Simulation summary

Compound & Space group & Case & Theory & Remark & Result \\
\hline
barium silver sulfide BaAg$_2$S$_2$ & P-3m1, No. 164 & lanthanum atom occupying a barium lattice site & DD-RSH-CAM & - & transition level above valence band (+1/0) 2.40 eV; transition level below conduction band (+1/0) 0.01 eV \\
LaGeBO$_5$ stillwellite & P3$_1$, No. 144 & oxygen vacancy, Wyckoff position 3a (0.01, 0.06, 0.11) & DFT-HSE06 & further charges may be stable & transition level above valence band (+2/0) 4.22 eV; transition level below conduction band (+2/0) 1.88 eV \\
alpha-As2Te3 & C2/m & Ni on As's site, site 4i at 0.29 0 0.86 & DFT-HSE06 & - & transition level above valence band (+1/0) 0.06 eV; transition level below conduction band (+1/0) 0.68 eV; transition level above valence band (0/-1) 0.18 eV; transition level below conduction band (0/-1) 0.56 eV \\
mercury zinc telluride HgZn$_2$Te$_3$ & Cc, No. 9 & lanthanum atom occupying a mercury lattice site & r²SCAN+rVV10 with HSE06 band edges & further charges may be stable & transition level above valence band (+1/-1) 1.31 eV; transition level below conduction band (+1/-1) 0.12 eV \\